CsLaTe₂ in R-3m, rhombohedral, (11-20)-oriented surface, 9.4 Å film / r2SCAN / ionization potential 4.42 eV
AgCuIn₂Se₄ in I-42m, tetragonal, (100)-oriented surface, 11.8 Å film / HSE06 / ionization potential 6.19 eV
lutetium(III) telluride in Fddd, orthorhombic, (001)-oriented surface, 12.6 Å film / HSE06 / ionization potential 5.47 eV
Ag2CdP2S6, neutral P-on-S antisite in a sheet, 33-atom cell / r2SCAN+D4 (remark: doubtful) / ionization potential 5.89 eV
Ag₂HgGeS₃Se in Cm, monoclinic, (010)-oriented surface, 11.9 Å film / HSE06 / ionization potential 6.58 eV
Mo₄TeSe₂S₅, two-dimensional (2D) nanosheet / sX-LDA (remark: doubtful) / ionization potential 5.83 eV
MgCdZnTe3, (010) film, about 9 Å thick (on the ordered crystal's own axes) / HISS / ionization potential 6.25 eV
Ga₃Al₂PAs₄ in Cm, monoclinic, (010)-oriented surface, 6.0 Å film / LDA / ionization potential 5.47 eV
CsRbY2Se4 in P-6m2, (11-20) surface, 4.2 Å film / mBEEF / ionization potential 5.40 eV
ZrS₂I₂ in C2/m, monoclinic, two-dimensional (2D) nanosheet, 1 layer / r2SCAN+D3(BJ)-ATM / ionization potential 6.35 eV
BaAl₂Te₄ in P4/nbm, tetragonal, (101)-oriented surface, 10.5 Å film / N12 (remark: doubtful: the cells may differ in a second way, such as a distortion that only some of them made, so their differences needn't come from the stated change) / ionization potential 4.92 eV
LiTlSe₂ in I-42d, tetragonal, (110)-oriented surface, 8.4 Å film / vdW-DF3-opt1 / ionization potential 6.09 eV